With DD-r²SCAN, we obtain for a Zn_{Ga}-Sn_{Ga} pair in beta-gallium oxide (most stable configuration of each charge state) (remark: not checked against measurements) a relaxation volume (charge +1, Fermi level at the valence band top) of 9.7 Å³ and a relaxation volume (charge +1, Fermi level at the conduction band bottom) of 16.9 Å³.

With DFT-HSE06, we obtain for a V_{C}-Al_{Si} pair in 4H-silicon carbide (most stable configuration of each charge state) (remark: not checked against measurements) a relaxation volume (charge +1, Fermi level at the valence band top) of 1.9 Å³, a relaxation volume (charge +1, Fermi level at the conduction band bottom) of 2.3 Å³, a slope of the formation energy with tensile biaxial strain in the (001) plane (charge +1, Fermi level at the valence band top) of -95 meV/% and a slope of the formation energy with tensile strain under uniaxial stress along [100] (charge +1, Fermi level at the valence band top) of -38 meV/%.

Calculations on the Fe_{Al} defect in rhombohedral lanthanum aluminate in R-3c (most stable configuration of each charge state) with DFT-r2SCAN (remark: rough, as the host's stress is far from linear; not checked against measurements) yield a relaxation volume (charge -1, Fermi level at the valence band top) of 10.4 Å³ and a relaxation volume (charge -1, Fermi level at the conduction band bottom) of 11.3 Å³.

Calculations on a Hᵢ-Y_{Ge} pair in α-quartz germanium dioxide (most stable configuration of each charge state) with DD-r²SCAN (remark: not checked against measurements) yield a relaxation volume (charge 0) of 21.5 Å³, a slope of the formation energy with tensile biaxial strain in the (001) plane (charge 0) of -82 meV/%, a slope of the formation energy with tensile strain under uniaxial stress along [100] (charge 0, minimum over orientations) of -70 meV/% and a slope of the formation energy with tensile strain under uniaxial stress along [100] (charge 0, maximum over orientations) of 32 meV/%.

With DFT-r2SCAN, we obtain for a W_{Hf}-Si_{Hf} pair in ordered Hf₀.₅Zr₀.₅O₂ in Pc (chemically ordered alloy, most stable configuration at every charge state) (remark: not checked against measurements) a relaxation volume (charge +1, Fermi level at the valence band top) of -2.3 Å³ and a relaxation volume (charge +1, Fermi level at the conduction band bottom) of -0.2 Å³.

Calculations on a N_{Ge}-N_{Ge} pair in germanium (Ge) (most stable configuration of each charge state) with DFT-HSE06 yield a relaxation volume (charge 0) of -39.5 Å³, a slope of the formation energy with tensile biaxial strain in the (001) plane (charge 0) of 232 meV/%, a slope of the formation energy with tensile strain under uniaxial stress along [110] (charge 0, minimum over orientations) of 11 meV/% and a slope of the formation energy with tensile strain under uniaxial stress along [110] (charge 0, maximum over orientations) of 216 meV/%.

With DFT-r2SCAN, we obtain for Si on Ga's site next to interstitial H in zinc-blende GaAs in F-43m (in its lowest form at each charge) (remark: the pair may not be bound) a relaxation volume (charge +2, Fermi level at the valence band top) of 12.7 Å³, a relaxation volume (charge +2, Fermi level at the conduction band bottom) of 48.1 Å³, a slope of the formation energy with tensile biaxial strain in the (001) plane (charge +2, Fermi level at the valence band top, minimum over orientations) of -79 meV/%, a slope of the formation energy with tensile biaxial strain in the (001) plane (charge +2, Fermi level at the valence band top, maximum over orientations) of -59 meV/%, a slope of the formation energy with tensile strain under uniaxial stress along [110] (charge +2, Fermi level at the valence band top, minimum over orientations) of -57 meV/% and a slope of the formation energy with tensile strain under uniaxial stress along [110] (charge +2, Fermi level at the valence band top, maximum over orientations) of -19 meV/%.

With DFT-HSE06, we obtain for Al on Y's site next to F on O's site in cubic Y2O3 in Ia-3 (in its lowest form at each charge) (remark: not checked against measurements) a relaxation volume (charge 0) of -10.1 Å³.

Calculations on interstitial Fe in HfSiO4 in I41/amd (in the lowest form on its migration path) with DD-r²SCAN (remark: not checked against measurements) yield a relaxation volume (charge 0) of 8.3 Å³.

Calculations on interstitial helium diffusion in AlIr in Pm-3m (highest-energy TS for 3D migration, He coordination: 2 Al + 2 Ir) with DFT-r2SCAN (remark: the real crystal is probably full of vacancies, unlike this ideal one; rough, from a coarse k-mesh) yield a relaxation volume of 9.3 Å³.

With DFT-r2SCAN, we obtain for interstitial iodine diffusion in Al₃Ni₂ in P-3m1 (in its stable configuration I displaces Al and occupies its site, at the highest-energy transition state for 3D diffusion, I coordinated by 6 Ni and 8 Al) (remark: rough, from a coarse k-mesh) a relaxation volume of 22.7 Å³.

With DFT-r2SCAN, we obtain for interstitial oxygen diffusion in dimolybdenum carbide (Mo₂C) in Pbcn (highest-lying saddle-point configuration for oxygen migration in the [001] direction, with 4 Mo and 2 C beside the migrating atom) (remark: rough, from a coarse k-mesh) a relaxation volume of 7.5 Å³.

With HSEsol, we obtain for Al on Si's site next to F on O's site in α-quartz SiO2 in P3221 (in its lowest form at each charge) (remark: not checked against measurements) a relaxation volume (charge +1, Fermi level at the valence band top) of 9.8 Å³ and a relaxation volume (charge +1, Fermi level at the conduction band bottom) of 26.5 Å³.

Calculations on N at a vacancy of Pt near Pt on Al's site in PtAl2 in Fm-3m with DFT-r2SCAN yield a relaxation volume (192-site supercell) of -9.8 Å³, a distance from the defect atom to the nearest Al atom of 1.93 Å and a Bader charge of the N defect atom of -2.43 e.

Calculations on C trapped at a vacancy of N in TiAlN2 in I41/amd (C next to 3 Al and 3 Ti) with DFT-r2SCAN (remark: rough, from a coarse k-mesh) yield a relaxation volume of 1.7 Å³.

With DFT-r2SCAN, we obtain for a Sb_{Sn}-Al_{Sn} pair in rutile tin dioxide in P4₂/mnm (most stable configuration of each charge state) (remark: not checked against measurements) a relaxation volume (charge 0) of -10.7 Å³, a slope of the formation energy with tensile biaxial strain in the (001) plane (charge 0) of 123 meV/% and a slope of the formation energy with tensile strain under uniaxial stress along [100] (charge 0) of 25 meV/%.